Calculated properties

Task: estimate the DFT (PBEsol) result for α-AlH3 (-2% strain applied along the [0001] axis).
Answer: m_e* 0.30 m_0

Q: What does SCAN give for MgPb3 (space group P-6m2)?
A: The N(E) within ~0.2 eV of E_F is 0.475 states/eV per atom and the average Fermi velocity is 10.97 10⁵ m/s.

Q: What does PET-OMat-S (machine-learned potential) give for MnFe2Pt3 (space group P4/mmm)?
A: The average volume per atom is 14 A^3/atom.

Q: What does DFT (PBE) give for rock-salt BaO?
A: The ν_H is 0.283, the speed of sound (longitudinal, polycrystalline) is 4.452 km s⁻¹, the transverse acoustic velocity v_T in polycrystalline form is 2.448 km s⁻¹ and the Debye temperature from elastic wave velocities is 291.9 K.
Experimentally, it has a Poisson's ratio of 0.282 (rock salt, 280 K, adiabatic, Hill average of single-crystal constants, ultrasonic pulse), a longitudinal speed of sound of 4.528 km/s (rock salt, 296 K, adiabatic, Hill average of single-crystal constants, ultrasonic pulse), a transverse speed of sound of 2.473 km/s (rock salt, 280 K, adiabatic, Hill average of single-crystal constants, ultrasonic pulse) and a Debye temperature of 291.6 K (rock salt, 298 K, from elastic constants, Hill average of single-crystal constants).

Q: What does DFT (PBE) give for Ir2Cu (space group I4/mmm)?
A: The lowest optical phonon frequency at Γ (imaginary shown as negative) is 133.2 cm^-1.

Task: estimate the MACE-MPA-0 (machine-learned potential) result for Ba2ZrSnO6 (space group P4/mmm) (ε_biax = +1.2% in the (001) plane).
Answer: average volume per atom 15 A^3/atom

Q: What does DFT (PBE) give for Mg17La2 (space group P63/mmc) (-2% biaxial strain in the (11-20) plane)?
A: The out-of-plane strain ε_⊥ for the (11-20) orientation is 1.100 %.

Q: What does DFT (PBEsol) give for Nb2CO (space group R-3m) (+2% strain along [1-100], no Poisson relaxation)?
A: The N(E) within ~0.2 eV of E_F is 0.306 states/eV per atom, the average Fermi velocity is 7.050 10⁵ m/s, the E_strained − E_unstrained is 5.611 meV/atom and the applied uniaxial stress (σ > 0 for tension) is 7.973 GPa.

Q: What does PBE+U give for NaFeTlO3 (space group Fddd)?
A: The cell length a is 7.057 Å, the cell length b is 9.058 Å and the lattice parameter c is 19.36 Å.

Task: estimate the revTPSS result for MnZn3 (space group P-6m2) (remark: not the ground state; doubtful: it includes the strain energy of another functional's geometry).
Answer: total-energy difference E − E_P63/mmc 84.05 meV/atom

Q: What does DFT-LDA give for Mg3PAs (space group Pmm2)?
A: The m_e* is 0.15 m_0.

Q: What does PBE+D3(BJ)+SOC give for a sheet of Sb2SeTe2 (remark: doubtful)?
A: The electron affinity χ is 4.8 eV.

Q: What does DFT (PBE) give for Sc3AlO6 (space group Cm) (on the lattice of Ga3AlO6)?
A: The average distance from each atom to its closest neighbor is 1.954 Å and the average distance from the Sc site to the atoms in its nearest-neighbour shell is 2.120 Å.

Q: What does SevenNet-l3i5 (machine-learned potential) give for VNi3N (space group Pm-3m)?
A: The average volume per atom is 10 A^3/atom.

Q: What does DFT (PBEsol) give for TiMo5N6 (space group C2/m)?
A: The enthalpy of formation is -0.8 eV atom⁻¹.

Q: What does WC give for AgLi2F3 (space group Immm) (at 4.5 GPa)?
A: The calculated E_g is 1.4 eV.

Q: What does PBE+D3 give for ordered InGa0.5Al0.5O3 (space group R3)?
A: The average volume per atom is 11 A^3/atom.

Q: What does PW91 give for TaSiGeC (space group R3m)?
A: The electronic DOS g(E_F) is 0.432 states/eV per atom and the average Fermi velocity is 5.404 10⁵ m/s.

Q: What does DFT (PBE) give for YScO3 (space group P63/mmc) (ε_biax = -1.5% in the (0001) plane)?
A: The m_e* is 0.89 m_0.

Task: estimate the PET-OMAD-S (machine-learned potential) result for ordered TiGeSe0.5S0.5 (space group P4mm).
Answer: enthalpy of formation -0.9 eV atom⁻¹

Task: estimate the DFT-LDA result for GaAlNP (space group R3m).
Answer: lowest optical phonon frequency at Γ (imaginary shown as negative) 118.7 cm^-1

Task: estimate the r2SCAN meta-GGA result for SrMn2BiO6 (space group I4mm) (magnetic moments reversed on every other (101) plane).
Answer: N(E) within ~0.2 eV of E_F 0.145 states/eV per atom, spin polarization ratio near the Fermi energy 99.98 % and maximum spin magnetic moment on a single atom 3.095 μ_B

Q: What does r2SCAN meta-GGA give for In2AlP2As (space group P3m1)?
A: The calculated smallest direct gap is 1.119 eV.

Q: What does MACE-MPA-0 (machine-learned potential) give for MnFePt2 (space group Pmmm)?
A: The incompressibility is 193 GPa.

Q: What does DFT (PBE) give for CoNiSn2 (space group P4/mmm)?
A: The calculated E_g is 0.0 eV.

Q: What does DFT (PBE) give for YMn6Sn6 (space group P6/mmm) (+2.4% uniaxial strain along [0001])?
A: The mean transverse strain ε_trans is -0.331 %.

Task: estimate the PET-OMat-S (machine-learned potential) result for Co5PtNi4 (space group P3m1).
Answer: enthalpy of formation 0.0 eV atom⁻¹

Q: What does r2SCAN meta-GGA give for GaAl2B2N5 (space group R3m) (-3.6% uniaxial strain along [0001], other dimensions held)?
A: The calculated smallest direct gap is 4.428 eV.

Task: estimate the DFT (PBE) result for La2ScAlO6 (space group R-3) (ε_biax = -0.8% in the (0001) plane).
Answer: average volume per atom 12 A^3/atom

Task: estimate the DFT (PBEsol) result for LaIrP (space group I41md) (ε_biax = -2.25% in the (110) plane).
Answer: lowest optical phonon frequency at Γ (imaginary shown as negative) 76.85 cm^-1

Q: What does r2SCAN+rVV10 give for ordered InSe0.625S0.375 (space group Cm)?
A: The directional harmonic mean hole mass ⟨1/m_h*⟩⁻¹ is 0.274 m_0.

Task: estimate the DFT (PBEsol) result for AlCu (space group P-6m2).
Answer: lowest optical phonon frequency at Γ (imaginary shown as negative) 182.8 cm^-1